Computed values

Sc<sub>2</sub>InSi in Amm2, No. 38 | r2SCAN | average volume per atom 21.2 Å³ per atom